r2SCAN+rVV10 gives the etch step *AuCl2 + *Cl → AuCl3(g) (the Au is an adatom, and takes Cl from the terrace) on Au(111) + 5.2 Cl nm⁻² (terrace) (1.16 nm^2 surface supercell) (remark: not checked against measurements; the saddle may be that of another motion) an energy barrier of 0.91 eV, an Ea,rev (from the adsorbed products) of 0.18 eV and a maximum energy climb along the path through desorption, from any state to a later one of 3.59 eV.
optB88-vdW//r2SCAN+rVV10 predicts that the reaction Ru(PhEt)(Et-chd) → Ru(PhEt)* + Et-chd (Ru(PhEt)(Et-chd) = (1-ethyl-1,4-cyclohexadiene)(ethylbenzene)ruthenium) on amorphous Al2O3 with 7.2 OH per nm² (1.11 nm² cell) (remark: r2SCAN+rVV10 missed its lab check on barriers; a lower path may exist; from a constrained structure, not a true saddle; one patch of a glass that a learned potential made; the slab has a lower form) has a reaction barrier from the adsorbed state of 2.50 eV and a transition-state energy relative to the separated reactants of 1.07 eV.
rev-vdW-DF2//r2SCAN+rVV10 predicts that the reaction GeH2(g) + H* → GeH3* (insertion in a surface bond) at a surface Si atom at a step's edge on H/Si(001)-(2×1) with unrebonded SB-type steps (periodic surface cell, 4.73 nm²) (remark: not checked against measurements) has an energy barrier measured from the adsorbed state of 0.31 eV, a transition-state energy relative to the separated reactants of -0.55 eV and a reverse activation energy of 1.27 eV.
r2SCAN+rVV10 predicts that the ligand transfer F* + Sn(acac)2 → acac* + SnF(acac), which hands acac to a top Zr atom (originally bonded to 6 F) on (1̄11) crystal plane of beta-phase ZrF₄, as a surface (1.80 nm^2 surface supercell) (remark: this method missed its lab check on barriers; a lower path may exist; no saddle was found) has a forward activation energy, relative to the initial state (IS) of 0.00 eV and a maximum energy climb along the path through desorption, from any state to a later one of 1.35 eV.
rev-vdW-DF2//r2SCAN+rVV10 predicts that the reaction C3H7Cl2Si* + H2 → C3H8Cl2Si + H* at a full inhibitor layer of trichloro(propyl)silane (bound by Si(nPr)Cl3 + H* → SiC3H7Cl2* + HCl; 2.6 per nm²) on amorphous Si₃N₄ surface with 4.3 NH₂ nm⁻² and 4.3 NH nm⁻² (simulation cell cross-section 1.16 nm²) (remark: r2SCAN+rVV10 missed its lab check on layers' densities and losses; a higher saddle may lie on the way; its edge-sharing tetrahedra may be unusually reactive; one patch of a glass that a learned potential made; the slab has a lower form) has a reaction barrier from the adsorbed state of 1.99 eV and a transition-state energy relative to the separated reactants of 1.94 eV.
optB88-vdW//r2SCAN+rVV10 predicts that the reaction O-H* + SiMe2Cl2 → O-SiMe2Cl* + HCl (SiMe2Cl2 = dichlorodimethylsilane) on amorphous SiO₂ film surface with an areal OH density of 4.1/nm² (simulation cell cross-section 1.45 nm²) (remark: r2SCAN+rVV10 missed its lab check on barriers; one patch of a glass that a learned potential made; the adsorbed and transition states count from slightly different forms of the surface; the reference surface relaxed to a lower form; the slab has a lower form) has a reaction barrier from the adsorbed state of 1.14 eV.
HSE06-D3(BJ)//r2SCAN+rVV10 gives the reaction O-H* + AlMe2(OiPr) → O-AlMe(OiPr)* + CH4 (first ligand exchange) on hydroxylated monoclinic HfO2(001), with 7.6 bridging OH per nm² (1.06 nm² cell) (remark: r2SCAN+rVV10 missed its lab check on barriers) a reaction barrier with respect to the adsorbed initial state of 0.82 eV, a transition-state energy relative to the separated reactants of -2.12 eV and an Ea,rev (from adsorbed products) of 0.86 eV.
rev-vdW-DF2//r2SCAN+rVV10 predicts that the reaction EtSH → SH* + C2H5* (EtSH = ethanethiol) on bare Cu(111) (0.88 nm² cell) (remark: r2SCAN+rVV10 missed its lab check on barriers) has a reaction barrier from the adsorbed state of 1.10 eV and a transition-state energy relative to the separated reactants of 0.36 eV.